First-principles data

Calculations on TlNiInI₆ [P1̄, no. 2] with r2SCAN+U yield a formation energy from the elements of -0.54 eV per atom. With DFT-r2SCAN, we obtain for δ-Ni₂Al₃ a volumetric mass density of 4.89 g/cm³, a formation energy with respect to competing phases of -29 meV per atom, an atomization energy per atom of 4.66 eV per atom and a density of states at the Fermi level of 0.24 per eV per atom. In experiments on it, the density is 4.76 g/cm³ (hexagonal). Calculations on the (001) surface of As2Te3 [Cmc21] with r2SCAN+D4 yield a surface energy per unit area of 0.13 J m⁻². With DFT-r2SCAN, we obtain for CoGa₆O [P2, no. 3] a volume per atom of 15.2 Å^3/atom. With DFT-r2SCAN, we obtain for a (1 0 1)-oriented LaCo₂ surface [I4₁/amd, no. 141] a workfunction of 2.50 eV. With r2SCAN+U, we obtain for BaYGaO4 [Pnma] (no spin) a volumetric mass density of 6.31 g/cm³. Calculations on InBi [P4/nmm] with r2SCAN+rVV10 yield a volumetric mass density of 8.82 g/cm³, an atomization energy per atom of 2.62 eV per atom and a density of states at the Fermi level of 0.233 per eV per atom. Calculations on YRhS₃ [Pnma, no. 62] with the learned potential PET-MAD, at its own relaxed structure and not DFT's yield a MLIP-relaxed volume of 18.13 Å^3/atom, a ML-potential energy of formation for structures optimised with the same potential of -1.502 eV per atom and an energy relative to competing phases from a machine-learning potential at its own optimized geometries of 22 meV per atom. Calculations on the (110) surface of Cs4SnTe4 [I-42m] with r2SCAN+rVV10 yield an ionization energy of 3.89 eV. Calculations on RbTiCdAs₂ [Ibca, no. 73] with DFT-r2SCAN yield a net magnetization of 0.00 μB/atom. With DFT-r2SCAN, we obtain for Cs₄NaPbNS₃ [P1̄, no. 2] a calculated bandgap of 0.43 eV. With r2SCAN+rVV10, we obtain for HfZrSnO₆ [P2₁/c, no. 14] a volume per atom of 11.7 Å^3/atom.